At the r2SCAN+U level, O'3-NaNiO2 (space group C2/m) shows a thermal-conductivity-weighted median phonon mean free path Λ50 at 300 K (Boltzmann transport, r2SCAN with Hubbard U) of 18.6 nm, a r2SCAN+U BTE 4ph share of heat-carrying phonon scattering at T = 300 K of 7.8 % and an increase in κL for isotopically pure versus natural material at 300 K in r2SCAN+U of 1.74 %.
According to r2SCAN+U, Ga2 O4 V1 (space group Imma) has a thermal-conductivity-weighted median phonon mean free path Λ50 at 300 K (Boltzmann transport, r2SCAN with Hubbard U) of 118.2 nm, a r2SCAN+U BTE 4ph share of heat-carrying phonon scattering at T = 300 K of 3.1 % and a r2SCAN+U lattice thermal conductivity at 300 K for a grain size of 50 nm, normalized to the bulk value of 36.1 %.
According to r2SCAN+U, tavorite-type Fe(SO4)F (space group C2/c) has a thermal-conductivity-weighted median phonon mean free path Λ50 at 300 K (Boltzmann transport, r2SCAN with Hubbard U) of 17.1 nm and a r2SCAN+U BTE 4ph share of heat-carrying phonon scattering at T = 300 K of 26.0 %.
At the r2SCAN+U level, Mn2GeO4 (space group Fd-3m) shows a thermal-conductivity-weighted median phonon mean free path Λ50 at 300 K (Boltzmann transport, r2SCAN with Hubbard U) of 65.0 nm and a r2SCAN+U BTE 4ph share of heat-carrying phonon scattering at T = 300 K of 5.4 %.
According to r2SCAN+U, Cu7V6O19 (space group P-1) has a thermal-conductivity-weighted median phonon mean free path Λ50 at 300 K (Boltzmann transport, r2SCAN with Hubbard U) of 31.0 nm, a r2SCAN+U BTE 4ph share of heat-carrying phonon scattering at T = 300 K of 12.9 % and an increase in κL for isotopically pure versus natural material at 300 K in r2SCAN+U of 0.13 %.
At the r2SCAN+U level, Cr1 Ga1 O6 Te1 (space group P4_2nm) shows a thermal-conductivity-weighted median phonon mean free path Λ50 at 300 K (Boltzmann transport, r2SCAN with Hubbard U) of 98.6 nm and a r2SCAN+U BTE 4ph share of heat-carrying phonon scattering at T = 300 K of 3.0 %.
At the r2SCAN+U level, Mo1 O4 Sc1 (space group Pbcn) shows a thermal-conductivity-weighted median phonon mean free path Λ50 at 300 K (Boltzmann transport, r2SCAN with Hubbard U) of 24.7 nm and a r2SCAN+U BTE 4ph share of heat-carrying phonon scattering at T = 300 K of 3.4 %.
At the r2SCAN+U level, Co1 O9 S3 Sr2 (space group P-1) shows a thermal-conductivity-weighted median phonon mean free path Λ50 at 300 K (Boltzmann transport, r2SCAN with Hubbard U) of 15.0 nm and a r2SCAN+U BTE 4ph share of heat-carrying phonon scattering at T = 300 K of 17.4 %.
At the r2SCAN+U level, Li1 Mn1 O4 V1 (space group Cmcm) shows a thermal-conductivity-weighted median phonon mean free path Λ50 at 300 K (Boltzmann transport, r2SCAN with Hubbard U) of 21.7 nm and a r2SCAN+U BTE 4ph share of heat-carrying phonon scattering at T = 300 K of 6.7 %.
At the r2SCAN+U level, Bi2 Mg1 Mn1 O6 (space group R3) shows a thermal-conductivity-weighted median phonon mean free path Λ50 at 300 K (Boltzmann transport, r2SCAN with Hubbard U) of 58.2 nm, a r2SCAN+U BTE 4ph share of heat-carrying phonon scattering at T = 300 K of 12.2 % and a r2SCAN+U lattice thermal conductivity at 300 K for a grain size of 50 nm, normalized to the bulk value of 54.3 %.
According to r2SCAN+U, α-Cu3V2O8 has a thermal-conductivity-weighted median phonon mean free path Λ50 at 300 K (Boltzmann transport, r2SCAN with Hubbard U) of 7.0 nm and a r2SCAN+U BTE 4ph share of heat-carrying phonon scattering at T = 300 K of 22.0 %.
According to r2SCAN+U, Ni2SiO4 (space group Fd-3m) has a thermal-conductivity-weighted median phonon mean free path Λ50 at 300 K (Boltzmann transport, r2SCAN with Hubbard U) of 123.1 nm and a r2SCAN+U BTE 4ph share of heat-carrying phonon scattering at T = 300 K of 3.0 %.
According to r2SCAN+U, O4 Pt1 V1 (space group I4_1md) has a thermal-conductivity-weighted median phonon mean free path Λ50 at 300 K (Boltzmann transport, r2SCAN with Hubbard U) of 97.4 nm and a r2SCAN+U BTE 4ph share of heat-carrying phonon scattering at T = 300 K of 3.5 %.
At the r2SCAN+U level, Ca1 Co1 F6 (space group R-3) shows a thermal-conductivity-weighted median phonon mean free path Λ50 at 300 K (Boltzmann transport, r2SCAN with Hubbard U) of 12.1 nm and a r2SCAN+U BTE 4ph share of heat-carrying phonon scattering at T = 300 K of 29.8 %.
At the r2SCAN+U level, Cu5O2(AsO4)2 (space group P-1) shows a thermal-conductivity-weighted median phonon mean free path Λ50 at 300 K (Boltzmann transport, r2SCAN with Hubbard U) of 23.5 nm and a r2SCAN+U BTE 4ph share of heat-carrying phonon scattering at T = 300 K of 23.0 %.
At the r2SCAN+U level, Cu1 Gd1 K1 O3 (space group C2/m) shows a thermal-conductivity-weighted median phonon mean free path Λ50 at 300 K (Boltzmann transport, r2SCAN with Hubbard U) of 34.6 nm and a r2SCAN+U BTE 4ph share of heat-carrying phonon scattering at T = 300 K of 5.4 %.
According to r2SCAN+U, Bi2 Ni1 O6 (space group P4_2/mnm) has a thermal-conductivity-weighted median phonon mean free path Λ50 at 300 K (Boltzmann transport, r2SCAN with Hubbard U) of 53.0 nm and a r2SCAN+U BTE 4ph share of heat-carrying phonon scattering at T = 300 K of 7.0 %.
At the r2SCAN+U level, MnAl2O4 spinel shows a thermal-conductivity-weighted median phonon mean free path Λ50 at 300 K (Boltzmann transport, r2SCAN with Hubbard U) of 57.3 nm and a r2SCAN+U BTE 4ph share of heat-carrying phonon scattering at T = 300 K of 3.0 %.
According to r2SCAN+U, BaV3O8 (space group P21/m) has a thermal-conductivity-weighted median phonon mean free path Λ50 at 300 K (Boltzmann transport, r2SCAN with Hubbard U) of 1.2 nm, a r2SCAN+U BTE 4ph share of heat-carrying phonon scattering at T = 300 K of 25.9 % and an increase in κL for isotopically pure versus natural material at 300 K in r2SCAN+U of 0.06 %.
According to r2SCAN+U, monoclinic Fe2(SO4)3 has a thermal-conductivity-weighted median phonon mean free path Λ50 at 300 K (Boltzmann transport, r2SCAN with Hubbard U) of 21.2 nm and a r2SCAN+U BTE 4ph share of heat-carrying phonon scattering at T = 300 K of 27.2 %.
At the r2SCAN+U level, F5 Mn3 O1 (space group C2/m) shows a thermal-conductivity-weighted median phonon mean free path Λ50 at 300 K (Boltzmann transport, r2SCAN with Hubbard U) of 15.2 nm and a r2SCAN+U BTE 4ph share of heat-carrying phonon scattering at T = 300 K of 10.9 %.
According to r2SCAN+U, MnSiO3 clinopyroxene has a thermal-conductivity-weighted median phonon mean free path Λ50 at 300 K (Boltzmann transport, r2SCAN with Hubbard U) of 17.5 nm and a r2SCAN+U BTE 4ph share of heat-carrying phonon scattering at T = 300 K of 11.0 %.
At the r2SCAN+U level, hexagonal delafossite AgFeO2 shows a thermal-conductivity-weighted median phonon mean free path Λ50 at 300 K (Boltzmann transport, r2SCAN with Hubbard U) of 58.2 nm and a r2SCAN+U BTE 4ph share of heat-carrying phonon scattering at T = 300 K of 15.4 %.
According to r2SCAN+U, Mn1 O4 W1 (space group P2/c) has a thermal-conductivity-weighted median phonon mean free path Λ50 at 300 K (Boltzmann transport, r2SCAN with Hubbard U) of 20.7 nm, a r2SCAN+U BTE 4ph share of heat-carrying phonon scattering at T = 300 K of 5.0 % and an increase in κL for isotopically pure versus natural material at 300 K in r2SCAN+U of 0.26 %.
At the r2SCAN+U level, Fe2 O7 P2 (space group P2_1/c) shows a thermal-conductivity-weighted median phonon mean free path Λ50 at 300 K (Boltzmann transport, r2SCAN with Hubbard U) of 3.2 nm and a r2SCAN+U BTE 4ph share of heat-carrying phonon scattering at T = 300 K of 22.2 %.
At the r2SCAN+U level, chrysoberyl-type BeCr2O4 shows a thermal-conductivity-weighted median phonon mean free path Λ50 at 300 K (Boltzmann transport, r2SCAN with Hubbard U) of 139.7 nm and a r2SCAN+U BTE 4ph share of heat-carrying phonon scattering at T = 300 K of 1.5 %.
At the r2SCAN+U level, Cu3 Ge5 K2 O14 (space group P-1) shows a thermal-conductivity-weighted median phonon mean free path Λ50 at 300 K (Boltzmann transport, r2SCAN with Hubbard U) of 19.9 nm and a r2SCAN+U BTE 4ph share of heat-carrying phonon scattering at T = 300 K of 18.0 %.
At the r2SCAN+U level, Fe1 Mg30 O32 V1 (space group P4/mmm) shows a thermal-conductivity-weighted median phonon mean free path Λ50 at 300 K (Boltzmann transport, r2SCAN with Hubbard U) of 171.5 nm and a r2SCAN+U BTE 4ph share of heat-carrying phonon scattering at T = 300 K of 3.6 %.
At the r2SCAN+U level, CaCu3Fe2Sb2O12 (space group Pn-3) shows a thermal-conductivity-weighted median phonon mean free path Λ50 at 300 K (Boltzmann transport, r2SCAN with Hubbard U) of 64.0 nm and a r2SCAN+U BTE 4ph share of heat-carrying phonon scattering at T = 300 K of 5.7 %.
According to r2SCAN+U, CsNiAsO4 (space group R-3) has a thermal-conductivity-weighted median phonon mean free path Λ50 at 300 K (Boltzmann transport, r2SCAN with Hubbard U) of 49.2 nm and a r2SCAN+U BTE 4ph share of heat-carrying phonon scattering at T = 300 K of 4.8 %.
At the r2SCAN+U level, α-MnO2 shows a thermal-conductivity-weighted median phonon mean free path Λ50 at 300 K (Boltzmann transport, r2SCAN with Hubbard U) of 143.0 nm and a r2SCAN+U BTE 4ph share of heat-carrying phonon scattering at T = 300 K of 2.5 %.
According to r2SCAN+U, double perovskite CaMnTi2O6 (space group P4_2mc) has a thermal-conductivity-weighted median phonon mean free path Λ50 at 300 K (Boltzmann transport, r2SCAN with Hubbard U) of 18.6 nm, a r2SCAN+U BTE 4ph share of heat-carrying phonon scattering at T = 300 K of 8.3 % and a r2SCAN+U lattice thermal conductivity at 300 K for a grain size of 50 nm, normalized to the bulk value of 75.1 %.